DFT results

- Mn1 Ni5 Sb1 in P4/mmm, neutral missing Sb atom (v_Sb), 28-atom cell: DFT (PBEsol) density of states within about 0.4 eV of the Fermi energy 1.196 states/eV per atom, spin polarization near the Fermi level 20.69 %, total magnetization of the cell 15.91 μB, highest spin magnetic moment among all atomic sites 2.992 μB
- dinickel silicide (Ni2Si) in I4/mmm: DFT (PBEsol) density of states within about 0.4 eV of the Fermi energy 0.532 states/eV per atom
- In2 Pt9 W1 in P4/mmm, substitutional Zn on the Pt site (Zn_Pt) (site 1 of 4), 11.1% Zn: r2SCAN+SOC density of states within about 0.4 eV of the Fermi energy 0.615 states/eV per atom
- Co1 Gd1 Na1 O6 W1 in P2_1, substitutional Li on the Co site (Li_Co), 1 in 4: HSE06 hybrid DFT density of states within about 0.4 eV of the Fermi energy 0.000 states/eV per atom, total magnetization of the cell 38 μB, highest spin magnetic moment among all atomic sites 6.947 μB